## HfTi3N2 [P4mm, No. 99]
PBEsol results
elastic stiffness c33: 295.8 GPa
elastic stiffness c44: 116.6 GPa
polycrystalline Poisson's ratio ν (Hill average): 0.253
aggregate compressional wave velocity V_P: 6.840 km/s
transverse sound velocity v_t of the polycrystalline aggregate: 3.936 km/s
θ_D from the mean sound velocity: 556.5 K

## RbBrF2 [R-3m, No. 166], fixed CsBrF2 cell
vdW-DF-cx results
elastic stiffness c33: 15.87 GPa
elastic stiffness c44: 0.58 GPa
polycrystalline Poisson's ratio ν (Hill average): 0.374

## Ir8Pt [I4/mmm, No. 139]
PBEsol results
elastic stiffness c33: 618.7 GPa
elastic stiffness c44: 257.0 GPa
polycrystalline Poisson's ratio ν (Hill average): 0.252
aggregate compressional wave velocity V_P: 5.450 km/s
transverse sound velocity v_t of the polycrystalline aggregate: 3.138 km/s
θ_D from the mean sound velocity: 428.9 K

## LiSc4Ru2 [R-3m, No. 166]
PBEsol results
elastic stiffness c33: 120.3 GPa
elastic stiffness c44: 36.92 GPa
polycrystalline Poisson's ratio ν (Hill average): 0.379
aggregate compressional wave velocity V_P: 5.047 km/s
transverse sound velocity v_t of the polycrystalline aggregate: 2.229 km/s
θ_D from the mean sound velocity: 283.9 K